1. monoclinic K$_2$TlLi$_3$I$_3$Br$_3$ [Cm]: HSEsol (remark: doubtful: it includes the strain energy of another functional's geometry) TlLiIBr–KLiIBr mixing energy (R3m endmembers as reference) -0.873 meV/atom